Computed values

Q: What does r²SCAN with half a core hole give for an O atom (neighbours Ga at 1.91 Å (which has 4 O), Ga at 1.96 Å (5 O), Ga at 1.97 Å (3 O), In at 2.47 Å (6 O); 3.25 Å from the defect) at an O vacancy (charge 0; the missing O was bonded to 1 Ga and 3 Zn; nearest metals Ga at 1.5 Å, Zn at 1.5 Å, Zn at 2.6 Å, Zn at 2.7 Å and Ga at 3.6 Å) in amorphous InGaZnO$_4$ (remark: such values missed their lab check; a learned potential made the glass)?
A: The oxygen K-edge absorption threshold shift ΔE relative to the same atom in the absence of the defect is -0.27 eV and the defect-induced shift of the same atom's O K-edge absorption centroid is -0.14 eV.

Task: estimate the r²SCAN with half a core hole result for the O atom (of those within 4 Å) whose 1s level changes most at an O vacancy (charge 0) in amorphous In-Ga-Zn-O (In:Ga:Zn = 3:1:1) (remark: such values missed their lab check; a learned potential made the glass; some sites may ionize in a larger cell; some sites include a lasting rearrangement of the glass).
Answer: shift in the O K-edge absorption threshold from that of the same atom with no defect, average of 16 sites -0.37 eV, shift in the O K-edge onset energy relative to the same atom in the defect-free structure, lowest value among 16 sites -0.96 eV, shift in the O K-edge onset energy relative to the same atom in the defect-free structure, highest value among 16 sites 0.01 eV, variability (1 SD) of the O K-edge absorption threshold shift across 16 sites 0.30 eV, shift of the onset of the O K-edge absorption (relative to the same atom without the defect, mean over the 3 sites where it's bonded to 3 In) -0.52 eV and chemical shift of the O K-edge NEXAFS onset from the same atom's defect-free value, mean across the 3 sites with 3 In and 1 Ga in the first coordination shell -0.61 eV

Task: estimate the r²SCAN with a full core hole result for an O atom (neighbours Zn at 2.01 Å (which has 4 O), In at 2.11 Å (5 O), In at 2.17 Å (7 O), In at 2.30 Å (6 O); 2.51 Å from the defect) at an O vacancy (charge +2; the missing O was bonded to 2 In and 1 Zn; nearest metals Zn at 2.0 Å, In at 2.4 Å, In at 2.5 Å, In at 3.4 Å and In at 3.5 Å) in amorphous In-Ga-Zn-O (In:Ga:Zn = 5:1:3) (remark: such values missed their lab check; a learned potential made the glass).
Answer: oxygen K-edge absorption threshold shift ΔE relative to the same atom in the absence of the defect 0.02 eV and defect-induced shift of the same atom's O K-edge absorption centroid -0.09 eV

Task: estimate the r²SCAN with half a core hole result for an O atom (of a hydroxyl; neighbours Zn at 1.92 Å (which has 4 O), Zn at 2.01 Å (4 O), In at 2.45 Å (6 O); H at 0.988 Å; 0.99 Å from the defect) at interstitial H (charge +1; as a hydroxyl; nearest metals Zn at 2.3 Å, Zn at 2.5 Å, Ga at 2.5 Å, In at 2.9 Å and Ga at 3.0 Å) in amorphous In-Ga-Zn-O (In:Ga:Zn = 1:1:2) (remark: such values missed their lab check; a learned potential made the glass).
Answer: oxygen K-edge absorption threshold shift ΔE relative to the same atom in the absence of the defect 2.13 eV and defect-induced shift of the same atom's O K-edge absorption centroid 1.19 eV

Task: estimate the LAK with a full core hole on r²SCAN geometries result for an O atom (of a hydroxyl; neighbours Ga at 1.91 Å (which has 4 O), Zn at 1.92 Å (4 O); H at 0.988 Å; 0.99 Å from the defect) at interstitial H (charge +1; as a hydroxyl; nearest metals Zn at 2.2 Å, Ga at 2.5 Å, Ga at 2.8 Å, Zn at 2.8 Å and In at 3.0 Å) in amorphous In-Ga-Zn-O (In:Ga:Zn = 3:1:2) (remark: such values missed their lab check; a learned potential made the glass).
Answer: oxygen K-edge absorption threshold shift ΔE relative to the same atom in the absence of the defect 1.04 eV and defect-induced shift of the same atom's O K-edge absorption centroid 0.77 eV

Q: What does LAK with a full core hole on r²SCAN geometries give for an O atom (of a hydroxyl; neighbours Zn at 2.10 Å (which has 4 O), In at 2.25 Å (6 O), In at 2.32 Å (6 O); H at 0.973 Å; 0.97 Å from the defect) at interstitial H (charge +1; as a hydroxyl; nearest metals Zn at 2.3 Å, Zn at 2.5 Å, In at 2.5 Å, In at 2.7 Å and In at 2.9 Å) in amorphous In-Ga-Zn-O (In:Ga:Zn = 5:1:6) (remark: such values missed their lab check; a learned potential made the glass)?
A: The oxygen K-edge absorption threshold shift ΔE relative to the same atom in the absence of the defect is 1.89 eV and the defect-induced shift of the same atom's O K-edge absorption centroid is 0.93 eV.

Task: estimate the r²SCAN with a full core hole result for an O atom (of a hydroxyl; neighbours Ga at 1.85 Å (which has 4 O), Ga at 1.94 Å (5 O); H at 1.008 Å; 1.01 Å from the defect) at interstitial H (charge +1; as a hydroxyl; nearest metals Ga at 2.2 Å, Ga at 2.3 Å, Ga at 2.6 Å, Ga at 2.9 Å and Ga at 2.9 Å) in amorphous Ga$_2$O$_3$ (remark: such values missed their lab check; a learned potential made the glass; includes a lasting rearrangement of the glass).
Answer: oxygen K-edge absorption threshold shift ΔE relative to the same atom in the absence of the defect 1.45 eV and defect-induced shift of the same atom's O K-edge absorption centroid 1.07 eV

Task: estimate the r²SCAN with half a core hole result for an O atom (of a hydroxyl; neighbours Ga at 1.88 Å (which has 4 O), Ga at 2.12 Å (5 O), In at 2.39 Å (6 O); H at 0.999 Å; 1.0 Å from the defect) at interstitial H (charge +1; as a hydroxyl; nearest metals Ga at 2.3 Å, Ga at 2.3 Å, Ga at 2.5 Å, Ga at 2.9 Å and In at 3.2 Å) in amorphous ternary oxide containing indium and gallium in a mole ratio of 1 to 1 (remark: such values missed their lab check; a learned potential made the glass).
Answer: oxygen K-edge absorption threshold shift ΔE relative to the same atom in the absence of the defect 1.46 eV and defect-induced shift of the same atom's O K-edge absorption centroid 1.31 eV